Compound  Space group  Functional  DOS near E_F (about ±0.2 eV) [states/eV per atom]
ordered NaSi₀.₇₅Ge₀.₂₅  Pmm2  AM05  0.268